Formula  Space group  System  Theory  Remark  Formation enthalpy [eV per atom]
full-Heusler AlMn2V  -  -  RPA@PBEsol  doubtful: it includes the strain energy of another functional's geometry  -0.30
Gd4PSnTe2  #74  ordering with C2/m symmetry, 62% of pairs unlike  r²SCAN  -  -1.40
CoPdSe3  #161  -  GGA-PBEsol  -  -0.29
BaPRu2Si  #107  -  GGA-PBEsol  -  -0.80
Cl3CsGa  #221  Pm-3m starting model  SevenNet-0 (machine-learned potential)  -  -1.47
Ge2S2SeTe  #26  -  rev-vdW-DF2  -  -0.16
Cu2NiTa  #59  -  GGA-PBEsol  -  -0.07
Sb3ScSe6  #166  ordering with R3m symmetry, 0% of pairs unlike  rev-vdW-DF2  -  -0.62